Computed values

Calculations on Li3Zn5Ag6 in Amm2 with WC (remark: doubtful: it includes the strain energy of another functional's geometry) yield an energy of mixing from Li4Ag3 and Zn4Ag3 in the I4/mmm structure of -48.58 meV/atom.